First-principles data

LiBa2NTe (P4/mmm) by PET-OMAD-S (machine-learned potential) -> elastic constant C44 32.35 GPa, Poisson's ratio (Hill average) 0.171, longitudinal speed of sound in a polycrystal 4.028 km/s, transverse speed of sound in a polycrystal 2.538 km/s, elastic Debye temperature 278.4 K
ordered Si0.25Ge0.75 (R3m) by LDA -> calculated band gap 0.45 eV